DFT results

| formula | theory | remark | enthalpy change of the reaction at 298 K [kJ/mol] |
|---|---|---|---|
| the gas-phase protolysis TiCl4 + (CH3)2NNH2 → Ti(CH3N(CH3)NH)Cl3 + HCl | PW6B95-D3(BJ)//ωB97X-D3(BJ) | the same calculation in ωB97M-V missed its lab check on transition metals' reaction enthalpies | -9.6 |